Computed values

EV93 gives C3 Mo1 N3 Nb5 (P3m1, No. 156) a DOS within ~0.4 eV of E_F of 0.406 states/eV per atom.